Simulation summary

Compound & Case & Theory & Remark & Result \\
\hline
N-terminated ε-TaN(10-11) with Pt in place of one N atom 2.4 Å below the surface & - & rev-vdW-DF2 & metastable, as a structure with a displaced host atom lies over 1 eV lower & Δz of Pt from the topmost clean-surface atoms (positive outward) -2.01 Å; off-site relaxation distance of platinum 0.59 Å; Pt–N nearest-neighbour distance 2.30 Å; Pt–Ta nearest-neighbour distance 2.35 Å; Bader effective charge of Pt -1.27 e; maximal displacement magnitude among host atoms 0.66 Å \\
Pt substituting for one Si atom in the first atomic plane of the Si-terminated (021) surface of TiSi2 in the C49 structure & cell axes ordered a < c < b & rev-vdW-DF2 & the real surface would probably be partly covered by its own adatoms & Δz of Pt from the topmost clean-surface atoms (positive outward) 0.04 Å; off-site relaxation distance of platinum 0.60 Å; Pt–Si nearest-neighbour distance 2.41 Å; Pt–Ti nearest-neighbour distance 2.56 Å; Bader effective charge of Pt -1.09 e; maximal displacement magnitude among host atoms 0.14 Å \\
Pt_Si defect 3.4 Å beneath the Si/Ti-terminated (210) surface of TiSi & lattice parameters b < c < a & rev-vdW-DF2 & - & Δz of Pt from the topmost clean-surface atoms (positive outward) -3.32 Å; off-site relaxation distance of platinum 0.05 Å; Pt–Si nearest-neighbour distance 2.39 Å; Pt–Ti nearest-neighbour distance 2.56 Å; Bader effective charge of Pt -2.06 e; maximal displacement magnitude among host atoms 0.08 Å \\